Calculated properties

wurtzite ZnSe in P63mc
functional: GLLB-SC
calculated minimum direct band gap: 2.336 eV
measured: band gap = 2.8 eV (wurtzite, 0 K, direct)